Computed values

Calculations on LaFe2 (Fd-3m) with LDA yield an electronic DOS in a window of about ±0.4 eV centered on the Fermi energy of 1.027 states/eV per atom, a degree of spin polarisation around E_F of -47.97 % and a largest single-site spin moment (m_max) of 2.113 μ_B.

With GGA-PBEsol, we obtain for a V_Sr^{0} center (next to 3 Pd) in Sr8Pd5Au (I-4, tetragonal) (cell size N_atoms = 28) an electronic DOS in a window of about ±0.4 eV centered on the Fermi energy of 0.435 states/eV per atom.